Simulation summary

| compound | symmetry | case | theory | remark | result |
|---|---|---|---|---|---|
| pristine rhodium (111) substrate | - | Cl atom (bonded to 3 Rh of the surface) of reacted SiMe2Cl2 (split into C2H6ClSi (on Rh) and Cl (on Rh)), adsorbed at a surface density of 1.01 × 10¹⁴ per cm² | r2SCAN on r2SCAN+rVV10 geometries | other products may be lower | Bader charge of Cl (ground state) -0.42 e; Bader charge of Cl (with the core hole, counting its charge) -0.02 e; adsorbate's gain of Bader electrons with the core hole (which overstates the charge transfer) 0.65 |
| amorphous Ga2O3 | - | O atom (bonded to 3 Ga; 2.98 Å from the defect) at an O vacancy (charge 0; the missing O was bonded to 3 Ga; nearest metals Ga at 1.3 Å, Ga at 1.8 Å, Ga at 1.9 Å, Ga at 3.2 Å and Ga at 3.4 Å) | HSE06 on r2SCAN geometries | such values missed their lab check; a learned potential made the glass; includes a lasting rearrangement of the glass | quadrupole coupling C_Q of ¹⁷O 6.35 MHz |
| an isolated pair of neutral Co and Os atoms | - | lowest electronic state found, head-on collision, by centre-of-mass energy | scalar-relativistic r2SCAN | not checked against measurements; r2SCAN's free Co atom has a configuration that isn't the lowest in CCSD(T); lacks spin-orbit coupling, which matters here | distance of closest approach (at 1 eV) 1.657 Å; distance of closest approach (at 3 eV) 1.593 Å; distance of closest approach (at 10 eV) 1.457 Å; distance of closest approach (at 30 eV) 1.274 Å; distance of closest approach (at 100 eV) 1.056 Å |
| an isolated pair of neutral Cl and Ca atoms | - | lowest electronic state found, head-on collision, by centre-of-mass energy | scalar-relativistic Hartree-Fock | not checked against measurements | distance of closest approach (at 1000 eV) 0.4593 Å; distance of closest approach (at 3000 eV) 0.2977 Å |
| Al2O3 (amorphous, initially bare) after HF adsorption to a surface coverage of 0.9 per square nanometer | - | cell area 1.11 nm² | r2SCAN+rVV10 | a rebuilt layer, which a real surface needn't reach; one patch of a glass that a learned potential made | mean Bader charge before the modification (surface O bonded to 1 H of the added atoms) -1.68 e; mean Bader charge after the modification (surface O bonded to 1 H of the added atoms) -1.48 e; mean length of the intact back bonds to Al before the modification (surface O bonded to 1 H of the added atoms) 1.719 Å; mean length of the intact back bonds to Al after the modification (surface O bonded to 1 H of the added atoms) 1.857 Å |
| H/Si(100)-(2×1) at one H per dimer atom | - | reaction Si-H* + SiMe3(NMe2) → Si-NMe2* + SiHMe3 (SiMe3(NMe2) = (dimethylamino)trimethylsilane), A = 1.18 nm², P = 10 Pa | transition-state theory on ωB97M-V//r2SCAN+rVV10 | r2SCAN+rVV10 missed its lab check on sticking probabilities; with estimated vibrations | log10 of the rate constant of the reaction from the adsorbed state in s⁻¹ (250 °C) -3.9 |
| surface reaction CNH2_ads → NH2_ads + C_ads at the Al-terminated (110) surface of Al3Ti | - | - | harmonic transition-state theory on rev-vdW-DF2 | this method missed its lab check on barriers | log10 of the forward rate constant in s⁻¹ (200 °C) 4.2; log10 of the forward rate constant in s⁻¹ (300 °C) 5.8; log10 of the forward rate constant in s⁻¹ (400 °C) 6.9 |
| gaseous Ta(OEt)3 | - | name: triethoxotantalum | B2GP-PLYP-D3(BJ)//ωB97X-D3(BJ) | not checked against measurements | vertical ionization energy 5.61 eV; adiabatic ionization energy 5.49 eV |
| amorphous InGaZnO4 of low density (5.24 g/cm³) | - | O atom (neighbours Ga at 1.90 Å (which has 4 O), Ga at 1.96 Å (3 O), Ga at 1.99 Å (4 O); 2.03 Å from the defect) at an O vacancy (charge 0; the missing O was bonded to 2 Ga and 1 Zn; nearest metals Ga at 1.7 Å, Ga at 1.8 Å, Zn at 1.9 Å, Zn at 2.9 Å and Zn at 3.6 Å) | r2SCAN | not checked against measurements; a learned potential made the glass; with the core hole its sign may differ | initial-state O 1s binding-energy shift (relative to its element's mean in the defect-free film) 0.62 eV; initial-state O 1s binding-energy shift (relative to the same atom without the defect) 0.64 eV |
| a single W adatom on one layer of pseudomorphic Ag on W(110) | - | - | transition-state theory on r2SCAN+rVV10 | not checked against measurements; the clean slab's structure differs between functionals; the added element's arrangement is assumed | rate per path of hopping in the easiest direction (25 °C) 1.7e+07 s⁻¹; rate per path of hopping in the easiest direction (100 °C) 1.7e+08 s⁻¹; rate per path of hopping in the easiest direction (250 °C) 2.3e+09 s⁻¹; rate per path of hopping in the easiest direction (400 °C) 1e+10 s⁻¹ |
| pristine molybdenum (110) substrate | - | F atom (bonded to W) of intact adsorbed WF6, adsorbed at a surface density of 0.89 × 10¹⁴ per cm² | r2SCAN+rVV10 | partly dissociated, with a bond stretched by over 18%; at best metastable, as a reacted form is lower | bond length F-W 1.90 Å; height above the adsorbate-free surface's top heavy atom 3.9 Å |
| interstitial H in amorphous In-Zn oxide (In:Zn = 2:1) | - | Fermi level at the conduction band minimum, against ½H2 | r2SCAN | a learned potential made the glass; not checked against measurements | standard deviation over sites of the formation energy (charge +1) 0.20 eV |
| GaP | F-43m | Bi on P's site at the antiphase boundary on (110), after sliding sideways from the ideal structure, charge 0 | r2SCAN (VASP) | - | Bader charge of Bi (on the site nearest the fault plane) 0.0 e; shortest Bi-P distance (on the site nearest the fault plane) 2.568 Å; displacement of Bi off its site (on the site nearest the fault plane) 0.11 Å; Bader charge of Bi (far from the fault) -0.4 e; shortest Bi-Ga distance (far from the fault) 2.601 Å; displacement of Bi off its site (far from the fault) 0.00 Å |
| isolated neutral Cd–Sn atom pair | - | for the lowest-energy unrestricted determinant found | scalar-relativistic ωB97M-V | unlike r2SCAN's | net number of unpaired spins (0.5 Å apart) 2 |
| RuAl (ruthenium aluminide) | Pm-3m, No. 221 | (3 -1 1) surface plane, unreconstructed, vicinal to Al-ended (100), second lowest-energy edge termination in PBEsol at midway chemical potentials, whose least coordinated atom is Al with 4 neighbours, with 1 more Al atom per period than the crystal and its terraces would have | PBEsol | not checked against measurements | surface energy (chemical potentials midway between the pure elements' limits) 2.28 J/m2 |
| amorphous Ga-Zn-O with Ga:Zn = 1:5 | - | O atom (bonded to 4 Zn; 3.05 Å from the defect) at an O vacancy (charge +2; the missing O was bonded to 4 Zn; nearest metals Zn at 2.1 Å, Zn at 2.3 Å, Zn at 2.3 Å, Zn at 2.4 Å and Zn at 2.9 Å) | LAK on r2SCAN geometries | such values missed their lab check; a learned potential made the glass | quadrupole coupling C_Q of ¹⁷O 1.77 MHz |
| gas-phase dissociative electron attachment e⁻ + Al(OiPr)2 → Al(OiPr) + OiPr⁻ | - | - | B2GP-PLYP-D3(BJ)//ωB97X-D3(BJ) | not checked against measurements | thermochemical threshold energy at 0 K 1.08 eV |
| In2O3 in the Ia-3 structure with 3.12% substitution of In by Nb (9.5×10²⁰ cm⁻³) | - | neutral dopant in a periodic supercell, site coordinated by 6 O, undoped r2SCAN lattice parameters, site symmetry 2, without SOC | LAK on r2SCAN geometries | not checked against measurements; another form is close in energy, and other methods may prefer it | mean energy of the second-lowest Nb d level in the conduction band (above the valence band edge) 4.53 eV; bottom of the second-lowest Nb d level in the conduction band (above the valence band edge) 4.43 eV; top of the second-lowest Nb d level in the conduction band (above the valence band edge) 4.64 eV; filling of the second-lowest Nb d level in the conduction band 0.0 %; share on Nb of the second-lowest Nb d level in the conduction band 52 % |
| InBr(H2O)5²⁺ (aq) | - | octahedral, S = 0 | ωB97M-V/SMD//B3LYP-D4 with 12 explicit outer waters | - | total intrinsic atomic orbital charge on the outer waters 0.76 e |
| baddeleyite (zirconia) | - | Te dopant on an O site, 4-fold Zr-coordinated O site, mean distance 2.21 Å, total magnetic moment 1 μB for q = +5 and 0 μB for q = +4, metastable configuration for q = +4 | HSE06 | it has rearranged away from the named sites; one charge is never the lowest (negative U); an unsure charge correction; such energies were too low in their lab check | vertical emission energy if radiative (electron capture at charge +5) 3.05 eV; vertical photoionization energy (electron release from charge +4) 4.85 eV |
| gas-phase dissociation LuMe2⁺ → LuMe + CH3⁺ | - | - | ωB97M-V//ωB97X-D3(BJ) | not checked against measurements | dissociation energy at 0 K 5.87 eV |
| Ir(111), with a quarter layer of O in fcc hollows (2×2) | - | O atom (in CO; bonded to C) of reacted COS (split into CO (on Ir) and S (on Ir)), coverage 0.98 per nm² | RPBE ΔSCF on r2SCAN+rVV10 geometries | its lab check passed, but had no case like this; other products may be lower | core-level O 1s binding energy (from the Fermi level, calibrated to one measured line) 532.13 eV |
| bare Ru(0001) | - | reaction Zr(NMe2)4 → C8H23N4Zr* + H* (by C-H scission; Zr(NMe2)4 = tetrakis(dimethylamido)zirconium), 1.01 nm² cell | optB88-vdW//r2SCAN+rVV10 | r2SCAN+rVV10 missed its lab check on barriers; crowded by its periodic images | activation barrier (from the adsorbed state) 0.48 eV; transition-state energy (relative to the separated reactants) -2.85 eV |
| SiO2-covered Si3N4 (model 2) | - | O atom (bonded to 2 Si at 1.69 to 1.70 Å with an angle of 115°; 2.3 Å from the defect's centre; 2.1 Å into the amorphous Si3N4 from the interface) at a Si dangling bond (backed by three N) (charge 0; spin moment 1 μB; 2.3 Å into the amorphous Si3N4 from the interface) in a stack | HSE06 ΔSCF | atoms' shifts narrowly missed their lab check; one small model of the interface; the mean of any spin-split line; includes this model's interface dipole | core-level O 1s binding-energy shift (relative to the mean line inside the amorphous SiO2 without the defect) -0.73 eV |
| reaction Ni(acac)2* → Ni(CH3C(O)CC(CH3)O)(acac)* + H* on Al/Ni-terminated NiAl(110) precovered with 1.8 acac per nm² | - | 1.64 nm² cell, acac: acetylacetonate | r2SCAN+rVV10//rev-vdW-DF2 | the same calculation in rev-vdW-DF2 missed its lab check on clean surfaces' barriers; it binds differently on the clean surface | energy of the transition state less that on the clean surface, both relative to the gas -0.68 eV |
| gas-phase dissociative electron attachment e⁻ + Hdmamp → (CH3)2NCHC(CH3)2OH + H⁻ | - | parent molecule: 1-dimethylamino-2-methyl-2-propanol | PBE0-D3(BJ)//ωB97X-D3(BJ) | not checked against measurements | thermochemical threshold energy at 0 K 3.14 eV |
| product complex of the gas-phase silylation Mo((CH3)3CN)2(N(CH3)2)2 + SiH4 → Mo((CH3)3CN)2(N(CH3)2)(SiH3) + HN(CH3)2 | - | singlet state | PBE0-D3(BJ)//ωB97X-D3(BJ) | not checked against measurements | enthalpy at 298 K relative to the separated reactants -13.2 kJ/mol |
| amorphous phase of In-Ga-Zn-O with 5:1:3 cation stoichiometry | - | O atom (bonded to 1 Ga and 2 Zn; 3.87 Å from the defect) at interstitial H (charge +1; as a hydroxyl; nearest metals Zn at 2.3 Å, In at 2.6 Å, In at 2.7 Å, In at 2.7 Å and Zn at 3.0 Å) | r2SCAN | not checked against measurements; a learned potential made the glass; without the cell's charged background, about 0.2 eV higher per unit of positive charge; with the core hole its sign may differ | initial-state O 1s binding-energy shift (relative to its element's mean in the defect-free film) 0.75 eV; initial-state O 1s binding-energy shift (relative to the same atom without the defect) 0.07 eV |
| splitting of LiCl(g) into atomic lithium and atomic chlorine | - | - | CCSD(T)//ωB97X-D3(BJ) | not checked against measurements | bond dissociation energy at 0 K 4.78 eV |
| gaseous SnCl2(OMe) | - | name: dichloro(methoxo)tin | ωB97X-D3(BJ) | - | zero-point energy 1.195 eV; lowest harmonic wavenumber 66 cm-1; highest harmonic wavenumber 3126 cm-1 |
| gaseous SnMe3(NEt2) | - | name: (diethylamido)trimethyltin | r2SCAN-D4//ωB97X-D3(BJ) | not checked against measurements; the ion is at best metastable | adiabatic electron affinity -0.26 eV; anion vertical detachment energy 0.99 eV |
| 4H-silicon carbide | - | B dopant on a Si site, 4H polytype, charge -1, C3v symmetry, local vibrational mode: the 2nd highest of 3, 2-fold degenerate, in a phonon gap | HSE06 at r2SCAN's lattice | its lab check passed, but had no case like this | harmonic wavenumber 692 cm-1 |